Computed values

Sc4IrPd3 in P4/mmm, neutral Sc vacancy (next to 8 Pd and 6 Sc), 32-atom cell by r²SCAN -> average nearest-neighbor outward relaxation at the defect site -0.014 Å, greatest distance moved by any host atom 0.093 Å
PtInF6 in P-1, neutral Pt vacancy, 32-atom cell by r²SCAN -> average nearest-neighbor outward relaxation at the defect site 0.335 Å, greatest distance moved by any host atom 0.492 Å
Ba$_{3}$NbCr$_{2}$O$_{9}$ in P$\bar{3}$m1, No. 164, neutral Nb$_\text{Cr}$ defect, 30-atom cell by r²SCAN -> average nearest-neighbor outward relaxation at the defect site -0.003 Å, greatest distance moved by any host atom 0.123 Å
Al$_{7}$P$_{5}$As$_{2}$ in R3m, No. 160, neutral Vac$_\text{Al}$ defect (site 5 of 7), 56-atom cell by r²SCAN -> average nearest-neighbor outward relaxation at the defect site 0.081 Å, greatest distance moved by any host atom 0.085 Å
MgCd$_{4}$Se$_{2}$Te$_{3}$ in Cm, No. 8, neutral Vac$_\text{Se}$ defect (site 2 of 2), 30-atom cell by r²SCAN -> average nearest-neighbor outward relaxation at the defect site -0.238 Å, greatest distance moved by any host atom 0.784 Å
La2Cu3ZnAl4 in P-4m2, neutral Al vacancy (site 3 of 3), 30-atom cell by r²SCAN -> average nearest-neighbor outward relaxation at the defect site -0.141 Å, greatest distance moved by any host atom 0.385 Å
Mg2Sc2Pt3 in R-3m, neutral Pt-on-Sc antisite, 49-atom cell by r²SCAN -> average nearest-neighbor outward relaxation at the defect site -0.056 Å, greatest distance moved by any host atom 0.245 Å
SnGe in Cm, No. 8, neutral Vac$_\text{Ge}$ defect (next to 1 Ge and 3 Sn), 36-atom cell by r²SCAN -> average nearest-neighbor outward relaxation at the defect site -0.412 Å, greatest distance moved by any host atom 0.859 Å